LDA run on Bi2Ge3O9 (space group P63/m), W(Bi), 1 of 4 replaced finished: net spin moment of the cell = 3 μB, largest spin moment on one atom = 1.922 μB
PET-OMat-S (machine-learned potential) run on Ca10PbSb5 (space group Amm2), pair in the middle configuration finished: interaction energy of the pair (negative for attraction) = 0.072 eV
HISS run on (010)-oriented Co3Mn2Si surface (space group Cmmm), 17.9-Å-thick slab finished: calculated band gap = 0.0 eV
PBEsol run on HfWO4 (space group P4/nmm) finished: formation energy = -2.5 eV/atom
HISS run on ZrTi2VN4 (space group R-3m), (11-20) surface, 4.5 Å film finished: work function = 3.0 eV
PET-OMat-S (machine-learned potential) run on TaW4 (space group I4/m), (100) surface, 14.2 Å film finished: surface energy = 3.4 J/m2
PBEsol run on Ag7Au (space group Fm-3m), V(Au)^{×}, 32-atom host supercell, Au-rich regime finished: formation energy = 1.3 eV
r²SCAN run on (110)-oriented Al5In surface (space group P4/mmm), 10.4-Å-thick slab finished: density of states within about 0.2 eV of the Fermi level = 0.410 states/eV per atom
SOGGA run on Ti2Ni3Cu3 (space group R32), (10-10) surface, 5.9 Å film finished: density of states within about 0.2 eV of the Fermi level = 0.835 states/eV per atom
r²SCAN run on AgMg2Sr (space group Cmcm) finished: formation energy = -0.2 eV/atom
r2SCAN+SOC run on NaCl-type gallium telluride, Sn(Ga), 1 of 27 replaced (remark: doubtful: it includes the strain energy of another functional's geometry) finished: substitution energy = 0.3 eV
HSE06 run on (101)-oriented InRu4Sc5 surface (space group P4/mmm), 9.4-Å-thick slab (remark: doubtful) finished: density of states within about 0.2 eV of the Fermi level = 0.543 states/eV per atom